DFT results

Q: What does r2SCAN+rVV10 give for Tl3Se2F in C2/c, #15?
A: The mean Bader charge (Tl) is 0.72 e, the mean Bader charge (Se) is -0.68 e and the mean Bader charge (F) is -0.80 e.

Task: estimate the r2SCAN+rVV10 result for C9H10AsNO4 in P-1, #2.
Answer: mean Bader charge (C) 0.15 e, mean Bader charge (H) 0.24 e, mean Bader charge (As) 2.49 e, mean Bader charge (O) -1.23 e and mean Bader charge (N) -1.35 e